Simulation summary

Ga4Mo (Im-3m); DFT-r2SCAN; states at the Fermi level: 0.042 per eV per atom
Ba3Pd2Sn2 (Pbcm); DFT-r2SCAN; states at the Fermi level: 0.41 per eV per atom